DFT results

Compound	Space group	Functional	Hole mass (harmonic mean over directions) [m_e]
ScYAl2O6	Fm-3m	DFT-PBEsol	0.658